{"formula": "B diffusion along the coincidence interface of Rh(111) with O-terminated α-quartz SiO2(0001)", "case": "commensurate 13:4 interface supercell, rotated 13.9°, SiO2 strained -1.5%/-1.5%", "xc": "RPBE", "remark": "the same calculation in r2SCAN missed its lab check; an idealized interface; metastable, as the host can rebuild around the defect; some host atoms leave their sites in the lowest form", "relative energy of interstitial B, referenced to the most stable B state there [eV]": 1.02}